DFT results

| Formula | System | Method | Remark | Calculated energy gap change due to doping, between the band edges of host character [eV] |
|---|---|---|---|---|
| F-43m AlP with [Ge_Al] = 1.5×10²¹ cm⁻³ (6.25% of Al sites) | periodically repeated neutral dopants, lattice constants fixed at the undoped r2SCAN values, no SOC | DFT (r2SCAN) | the same calculation in HSE06 missed its lab check; its carriers are neither clearly free nor bound | -0.009 |